Computed values

With optB88-vdW on rev-vdW-DF2 geometries, we obtain for an ordered monolayer of the sulfonic acid C12H26O3S (R-SO3H → RSO3* + ½ H2, R = dodecyl) on pristine (110) facet of Mo (coverage 3.58 molecules nm⁻², 1 per surface cell) (remark: this kind of calculation missed its lab check; such changes were mostly too negative; noisy by about 0.05 eV) a Φ_coated − Φ_uncoated of -2.70 eV. Calculations on an O atom (bonded to 4 In; 2.90 Å from the defect) at an O vacancy (charge 0; the missing O was bonded to 2 In and 1 Ga; nearest metals In at 1.6 Å, In at 1.8 Å, In at 2.7 Å, Ga at 2.8 Å and Ga at 3.4 Å) in amorphous In-Ga-Zn oxide (In:Ga:Zn = 2:1:1) with r2SCAN (remark: such values missed their lab check; a learned potential made the glass) yield a ¹⁷O quadrupolar coupling constant C_Q of 3.76 MHz and an EFG tensor asymmetry of 0.69.